An O atom (bonded to 1 In, 1 Ga and 1 Zn; 3.30 Å from the defect) at an O vacancy holding one H (charge -1; as H on metal; the missing O was bonded to 2 In and 2 Zn; nearest metals Zn at 1.8 Å, Zn at 1.9 Å, In at 2.4 Å, In at 3.1 Å and Zn at 3.5 Å) in a-InGaZnO (In:Ga:Zn = 2:1:3) was studied in LAK on r²SCAN geometries (remark: such values missed their lab check; a learned potential made the glass; the structure isn't a minimum in HSE06; it may ionize in a larger cell; metals trap two of the electrons, and in HSE06 such forms are almost never as stable as charge +1), where its ¹⁷O C_Q equals 2.78 MHz.
Within B3LYP-D4/C-PCM, OH⁻ attack on a Ti(OH)F₂-OTi(OH)₃ cluster representing TiO₂ with Ti–O bond rupture in aqueous medium (hydrolysis reaction, 3 additional explicit waters, etchant concentration 1 mol/L) (remark: this method missed its lab check; the metal has fewer neighbors than in many solids, so may react far more easily than its film; the metal may hold too few waters; ωB97M-V's barriers on metals are below measured ones; forms with a further bridge, which can be much lower, were left out) is found to have a ΔG at 25 °C from the lower to the upper of the two points defining the ωB97M-V barrier of 46.6 kJ mol⁻¹.
Within rev-vdW-DF2//r²SCAN+rVV10, initially bare α-Al2O3(1-102), after replacing 6.6 O per nm² by 2 Br each (1.22 nm² cell) (remark: a rebuilt layer, which a real surface needn't reach) is found to have a vacuum potential energy step change from the unmodified surface, relative to the deep-slab potential of 1.62 eV.
A Zn atom (neighbours O at 1.94, 1.96 and 2.00 Å; H at 1.62 Å; nearest metal Zn at 3.11 Å; 1.62 Å from the defect) at interstitial H (charge -1; as H on metal; nearest metals Zn at 1.6 Å, Zn at 1.9 Å, In at 2.2 Å, Zn at 3.0 Å and Zn at 3.1 Å) in amorphous In-Zn-O with In:Zn = 1:3 was studied in LAK on r²SCAN geometries (remark: such values missed their lab check; a learned potential made the glass; usually not the lowest form at this charge), where its zinc-67 quadrupolar coupling C_Q equals -7.3 MHz and its quadrupolar asymmetry equals 0.84.
ZrO₂ (Pca2₁) (on a (011) polar-phase template at +2% epitaxial strain, each phase in its own minimum-energy orientation) was studied in r²SCAN+rVV10, where its volume per cation equals 34.72 Å3 and its σ∥ (mean in-plane stress, tensile positive) equals 6.5 GPa.
Within r²SCAN+rVV10, a surface Hf atom (bonded to 6 O; 0.9 Å below the adsorbate-free surface's top heavy atom) beside intact adsorbed hexafluorobutadiene on clean (001)-oriented monoclinic HfO₂ surface (adsorbed at a surface density of 0.95 × 10¹⁴ per cm²) (remark: the surface is metastable, as it has a lower form; at best metastable, as a reacted form is lower; a bond of the surface opens) is found to have a smallest bond length d(Hf–O) of 2.01 Å and a max. Hf-O bond distance of 2.25 Å.
wurtzite-type GaN with calcium substituted on 16.7% and zirconium on 16.7% of the cation sites ((0001) epitaxial film, -2% biaxial strain, alloy modeled by one Ga₃₂Ca₈Zr₈N₄₈ SQS) was studied in r²SCAN+rVV10, where its volumetric mass density equals 5.411 g/cm3, its ω_eff,⊥ of the polar phonons (⊥ c) equals 499 1/cm and its effective frequency of polar phonons polarised along c equals 454 1/cm.
Within RPBE on rescaled rev-vdW-DF2 geometries, the nitrogen atom adsorbed on the (0001) surface of titanium (1.9 N/nm², most stable site) (remark: the same calculation in rev-vdW-DF2 missed its lab check on pure metals; magnetic, but relaxed without spin) is found to have an adsorption energy of N relative to gas-phase NH₃ − 3/2 H₂ (negative = exothermic) of -1.65 eV.
Within binary-encounter-Bethe (BEB) theory on G0W0 levels//ωB97X-D3(BJ), gaseous Os(OH)2 (name: dihydroxoosmium) (remark: not checked against measurements; a ground state's spin is unsure) is found to have a total electron ionization cross section at 10 eV of 0.423 Å², a total electron ionization cross section at 12 eV of 1.21 Å², a total electron ionization cross section at 15 eV of 2.60 Å², a total electron ionization cross section at 20 eV of 4.86 Å², a total electron ionization cross section at 30 eV of 7.83 Å² and a total electron ionization cross section at 50 eV of 10.2 Å².
a Si dangling bond back-bonded to three Si atoms near the HfO₂/Si(001) interface (0.6 Å into the Si from interface 1, the upper (001) face of Si against HfO2, total charge 0, reaction: Si-H + H′2 → Si-H′ + HH′) was studied in HISS (remark: one path at one site in one model; an end point may not be fully relaxed; more than one step, with one saddle converged; the same calculation in HSE06 missed its lab check), where its ETS − EIS equals 2.45 eV and its reverse reaction barrier equals 2.35 eV.
Interstitial B at the C core of the 90° Shockley partial in SiC (F-43m) (Burgers vector 1/6⟨112⟩, line along ⟨110⟩, glide plane (111), core structure: glide set, with the double-period reconstruction, one defect per 12.3 Å of line) was studied in dielectric-dependent r²SCAN hybrid on r²SCAN geometries (remark: the same calculation in r2SCAN missed its lab check in Si), where its segregation energy from the bulk (charge state +3) to the dislocation core (charge state +1), Fermi level at mid-gap, sign chosen so that positive means attraction equals 4.64 eV.
AlAs (F-43m) with C on 6.25% of the As sites (1.4×10²¹ cm⁻³) (periodic array of neutral dopants, at the undoped r2SCAN lattice, no spin-orbit coupling) was studied in TASK on r²SCAN geometries (remark: not checked against measurements), where its scattering potential of the dopant for valence band holes (product of cell volume and r.m.s. matrix element, wave vector change 0.78 Å⁻¹, 0.18 eV from the band edge) equals 63 eV Å³.
Within r2SCAN, cleavage fracture on a (001) plane decorated with As_Si substitutional defects in MoSi₂ (I4/mmm, #139) (C11b structure, 2.44 As per nm² or 1 per 4 primitive cells of the plane, neutral cell, cut between atomic planes 1.33 Å apart, with Si outermost on both sides, with As in the crystal before cleaving) is found to have an As Bader charge of -0.51 e, a closest As-Mo contact of 2.606 Å and an elongation along the sheet normal of 0.02 Å.
A nitrogen interstitial in ordered Hf₀.₅Zr₀.₅O₂ (Pc, #7) (μ_tot(q = +1) = 0 μB, μ_tot(q = 0) = 1 μB) was studied in r2SCAN, where its generalised configuration coordinate offset ΔQ between the +1 and 0 charge states equals 4.76 amu^½ Å and its largest atom displacement on changing charge state, +1/0 equals 0.62 Å.
Within DD-PBE0 on HSE06 geometries, a pair made of lithium substituting for gallium and tin substituting for gallium in GaN (charge 0, spin 1/2, about C1 symmetry, nucleus: Ga with 4 N at 1.92 to 1.95 Å, 1.95 Å from the atom with the most spin) (remark: the isotropic part lacks core polarization) is found to have an A_iso(⁶⁹Ga) of -90.5 MHz and an axial hyperfine coupling constant b of ⁶⁹Ga (with A∥ = a + 2b) of 2.51 MHz.
scission of the Sn-O bond of Sn(OH)₃-OIn(OH)₂(H₂O) by HF in aqueous medium, with Sn(OH)₃-OIn(OH)₂(H₂O) a cluster model of an oxide of In, Ga, Zn or Sn such as IGZO or ITO (3 additional explicit waters, etchant concentration 1 mol/L, via initial coordination of the entering group to the metal) was studied in r²SCAN-D4/SMD//B3LYP-D4 (remark: this method missed its lab check; includes the metal's uptake of water; the metal may hold too few waters; forms with a further bridge, which can be much lower, were left out), where its relative Gibbs energy of the pre-reactive complex (25 °C, separated reactants as zero) equals -109.9 kJ mol⁻¹, its Gibbs free energy of the first transition state (Sn-F bond formation) relative to the separated reactants at 25 °C equals -77.9 kJ mol⁻¹ and its G(product complex) − G(separated reactants) at 25 °C equals -105.8 kJ mol⁻¹.
Within TASK, interstitial O near the interface of amorphous HfO2 on amorphous InGaZn4O7 (2.4 Å into the amorphous HfO2 from interface 1, bonded to 3 Hf + 1 O at charge +2, bonded to 4 Hf at charge -2) (remark: one site in one model; one charge is only metastable; the glass itself may hold the carrier; the defect moves or rebonds away from this site; the same calculation in HSE06 missed its lab check) is found to have a thermodynamic charge-state transition energy (+2/0) measured from the valence band top of amorphous InGaZn₄O₇ of 0.00 eV.
the reaction Ni(Me-amd)2* → Ni(CH3NC(CH3)NCH2)(Me-amd)* + H* on Ni/Si-terminated NiSi(010) (axes b < a < c) (Me-amd: N,N'-dimethylacetamidinate) was studied in RPBE//rev-vdW-DF2 (remark: the surface itself rearranges; the barrier may be too low, as DFT didn't follow the whole path; may include a sideways shift of the top layer, which this method favours), where its transition-state energy relative to the adsorbed reactant equals 1.11 eV.
A Zn atom (bonded to 4 O; 3.61 Å from the defect) at an O vacancy holding two H (charge +2; as one H on metal and a hydroxyl; the missing O was bonded to 1 In and 3 Zn; nearest metals Zn at 1.9 Å, Zn at 2.0 Å, In at 2.2 Å, Zn at 2.2 Å and Zn at 2.8 Å) in amorphous In-Zn-O with In:Zn = 1:2 was studied in r2SCAN (remark: not checked against measurements; a learned potential made the glass; without the cell's charged background, about 0.2 eV higher per unit of positive charge; with the core hole its sign may differ), where its Zn 1s binding energy shift in the initial-state approximation, relative to the Zn mean in the pristine film equals 0.52 eV and its defect-induced initial-state shift in the Zn 1s binding energy of the same atom equals -0.03 eV.
Within HISS, the F_O defect in melt-quenched amorphous InGaZnO₄ (quench rate: 270 K/ps) (nearest neighbors of the original O atom: Ga (1.90 Å), Zn (1.98 Å), Zn (2.05 Å), In (2.19 Å)) (remark: a learned potential made the glass; not checked against measurements; one site in one model) is found to have a Fermi level, counted upwards from the conduction band minimum, at which the ion takes two electrons and parts into a neutral O vacancy and a distant ion (charge +1) of 0.44 eV.
Within RPBE-D3//r²SCAN+rVV10, HBr adsorbed on Si(100)-(2×1), with one Br on each dimer atom (coverage 0.85 per nm², intact) (remark: not checked against measurements) is found to have a ΔE_ads (negative means binding) of -0.19 eV.
Within HSE06 on r²SCAN geometries, a Zn atom (bonded to 4 O; 3.50 Å from the defect) at interstitial H (charge -1; as a hydroxyl; nearest metals Ga at 2.3 Å, Zn at 2.4 Å, In at 3.0 Å, Ga at 3.1 Å and In at 3.1 Å) in a-InGaZnO (In:Ga:Zn = 1:1:2) (remark: such values missed their lab check; a learned potential made the glass; it may ionize in a larger cell; metals trap two of the electrons, and in HSE06 such forms are almost never as stable as charge +1) is found to have a zinc-67 quadrupolar coupling C_Q of -14.7 MHz.
W diffusion along the (21-31) twin boundary in hcp Ru was studied in r2SCAN (remark: this method missed its lab check), where its segregation energy, E_seg, with respect to the most stable bulk site in Ru (negative for attraction) equals -0.24 eV.
The etch step (*O)3SiF + HF(g) + NH3(g) → (*O)2SiF2 + *OH + NH3(g) (HF breaking the Si-O back bond, with NH3 as the proton's relay) on (101̄0) α-quartz SiO₂ bearing 7.6 vicinal OH groups per nm² (lateral cell size: 1.31 nm²) was studied in HSE06-D3(BJ)//r²SCAN+rVV10 with a ωB97M-V cluster correction (remark: r2SCAN+rVV10 missed its lab check on barriers; a higher saddle may lie on the way; a proton is already shared or passed in the adsorbed state; the reference surface relaxed to a lower form), where its ΔE‡ relative to the adsorbed reactants equals 1.86 eV.